Simulation summary

We ran r2SCAN on manganese on the silicon site in 3C-SiC (global-minimum configuration found for each charge state) (remark: not checked against measurements) and found that its relaxation volume (charge +1, Fermi level at the valence band top) is 1.0 Å³, its relaxation volume (charge +1, Fermi level at the conduction band bottom) is 0.5 Å³, its slope of the formation energy with tensile biaxial strain in the (001) plane (charge +1, Fermi level at the valence band top) is -19 meV/% and its slope of the formation energy with tensile strain under uniaxial stress along [110] (charge +1, Fermi level at the valence band top) is -10 meV/%.

We ran HSE06 on interstitial Co in wurtzite GaN (P63mc) (in its lowest form at each charge) (remark: not checked against measurements) and found that its relaxation volume (charge +1, Fermi level at the valence band top) is 9.7 Å³, its relaxation volume (charge +1, Fermi level at the conduction band bottom) is 15.8 Å³, its slope of the formation energy with tensile biaxial strain in the (001) plane (charge +1, Fermi level at the valence band top) is -254 meV/% and its slope of the formation energy with tensile strain under uniaxial stress along [100] (charge +1, Fermi level at the valence band top) is -86 meV/%.

When interstitial hydrogen neighboring interstitial hydrogen in monoclinic ZrO2 (P21/c, No. 14) (global-minimum configuration found for each charge state) is calculated with r2SCAN (remark: not checked against measurements), the relaxation volume (charge 0) is 3.7 Å³, the slope of the formation energy with tensile biaxial strain in the (001) plane (charge 0) is -58 meV/% and the slope of the formation energy with tensile strain under uniaxial stress along [100] (charge 0) is -7 meV/%.

When interstitial Ni in HfO2 (Pca21) (in the lowest form on its migration path) is calculated with r2SCAN (remark: not checked against measurements), the relaxation volume (charge +2, Fermi level at the valence band top) is 14.1 Å³ and the relaxation volume (charge +2, Fermi level at the conduction band bottom) is 17.7 Å³.

When interstitial La in diamond cubic Si (Fd-3m) (in the lowest form on its migration path) is calculated with PBEsol (remark: the same calculation in r2SCAN missed its lab check), the relaxation volume (charge +3, Fermi level at the valence band top) is 37.0 Å³ and the relaxation volume (charge +3, Fermi level at the conduction band bottom) is 28.0 Å³.

We ran HSE06 on interstitial molybdenum in w-AlN (lowest-energy structure on the migration pathway) (remark: not checked against measurements) and found that its relaxation volume (charge +2, Fermi level at the valence band top) is 15.1 Å³ and its relaxation volume (charge +2, Fermi level at the conduction band bottom) is 29.1 Å³.

When interstitial carbon in Os1 Si1 (Pm-3m, No. 221) is calculated with r2SCAN, the relaxation volume (216-site supercell) is 10.2 Å³, the distance from the defect atom to the nearest Si atom is 1.81 Å and the Bader charge of the C defect atom is -2.07 e.

When a substitutional palladium dopant in face-centered cubic Co is calculated with RPBE (remark: this method missed its lab check), the relaxation volume is 5.2 Å³, the slope of the formation energy with tensile biaxial strain in the (111) plane is -89 meV/% and the slope of the formation energy with tensile strain under uniaxial stress along [100] is -17 meV/%.

We ran HSE06 on the silicon vacancy neighboring phosphorus on the silicon site in β-Si3N4 (P63/m, No. 176) (global-minimum configuration found for each charge state) (remark: not checked against measurements) and found that its relaxation volume (charge -3, Fermi level at the valence band top) is 3.3 Å³, its relaxation volume (charge -3, Fermi level at the conduction band bottom) is -3.4 Å³, its slope of the formation energy with tensile biaxial strain in the (001) plane (charge -3, Fermi level at the valence band top) is -74 meV/%, its slope of the formation energy with tensile strain under uniaxial stress along [100] (charge -3, Fermi level at the valence band top, minimum over orientations) is -134 meV/% and its slope of the formation energy with tensile strain under uniaxial stress along [100] (charge -3, Fermi level at the valence band top, maximum over orientations) is 100 meV/%.

We ran HSE06 on the aluminum vacancy neighboring nitrogen on the oxygen site in alpha-Al2O3 (R-3c, No. 167) (global-minimum configuration found for each charge state) (remark: not checked against measurements) and found that its relaxation volume (charge -3, Fermi level at the valence band top) is 9.0 Å³ and its relaxation volume (charge -3, Fermi level at the conduction band bottom) is -15.6 Å³.

When cobalt on the magnesium site in rocksalt MgO (global-minimum configuration found for each charge state) is calculated with HSEsol (remark: not checked against measurements), the relaxation volume (charge 0) is 0.4 Å³.

We ran PBEsol on tungsten on the titanium site in δ-TiN (remark: not checked against measurements) and found that its relaxation volume is 1.2 Å³, its slope of the formation energy with tensile biaxial strain in the (001) plane is -36 meV/% and its slope of the formation energy with tensile strain under uniaxial stress along [100] is -15 meV/%.

When the zinc vacancy neighboring tungsten on the indium site in Ga1 In1 O4 Zn1 (P2/m, No. 10) (ordered cation distribution, stable (not metastable) configuration for each charge state) is calculated with HSE06 (remark: not checked against measurements), the relaxation volume (charge +2, Fermi level at the valence band top) is 1.9 Å³ and the relaxation volume (charge +2, Fermi level at the conduction band bottom) is 9.2 Å³.

We ran r2SCAN on carbon on the oxygen site in wurtzite ZnO (global-minimum configuration found for each charge state) (remark: not checked against measurements) and found that its relaxation volume (charge -1, Fermi level at the valence band top) is 1.9 Å³, its relaxation volume (charge -1, Fermi level at the conduction band bottom) is 0.3 Å³, its slope of the formation energy with tensile biaxial strain in the (001) plane (charge -1, Fermi level at the valence band top) is -7 meV/%, its slope of the formation energy with tensile strain under uniaxial stress along [100] (charge -1, Fermi level at the valence band top, minimum over orientations) is -24 meV/% and its slope of the formation energy with tensile strain under uniaxial stress along [100] (charge -1, Fermi level at the valence band top, maximum over orientations) is 9 meV/%.

When magnesium on the gallium site neighboring carbon on the oxygen site in monoclinic Ga2O3 (global-minimum configuration found for each charge state) is calculated with DD-r2SCAN (remark: the pair may not be bound; not checked against measurements), the relaxation volume (charge -2, Fermi level at the valence band top) is 13.1 Å³ and the relaxation volume (charge -2, Fermi level at the conduction band bottom) is -1.3 Å³.

We ran PBEsol on interstitial hydrogen in face-centered cubic Ir (lowest-energy structure on the migration pathway) (remark: this method missed its lab check) and found that its relaxation volume is 2.6 Å³.

When off-center N on Mo's site in Mo5Si3 (I4/mcm) (the 16k Mo site) is calculated with r2SCAN (remark: another form has nearly the same energy), the relaxation volume (192-site supercell) is 0.0 Å³, the distance from the defect atom to the nearest Si atom is 1.93 Å, the displacement of the N defect atom from the center of its site is 1.19 Å and the Bader charge of the N defect atom is -1.51 e.

We ran r2SCAN on the hafnium vacancy in Al3 Hf1 (I4/mmm, No. 139) (tetragonal D0_22-ordered, space group I4/mmm (No. 139)) and found that its relaxation volume (108-site supercell) is -5.5 Å³.

When a substitutional antimony dopant in Nb (Im-3m, No. 229) is calculated with RPBE (remark: the same calculation in PBEsol missed its lab check), the relaxation volume is 2.6 Å³, the slope of the formation energy with tensile biaxial strain in the (110) plane is -14 meV/% and the slope of the formation energy with tensile strain under uniaxial stress along [100] is -8 meV/%.

We ran HSE06 on interstitial F next to interstitial H in diamond-cubic Ge (Fd-3m) (in its lowest form at each charge) and found that its relaxation volume (charge 0) is 19.7 Å³, its slope of the formation energy with tensile biaxial strain in the (001) plane (charge 0) is -116 meV/%, its slope of the formation energy with tensile strain under uniaxial stress along [110] (charge 0, minimum over orientations) is -71 meV/% and its slope of the formation energy with tensile strain under uniaxial stress along [110] (charge 0, maximum over orientations) is -42 meV/%.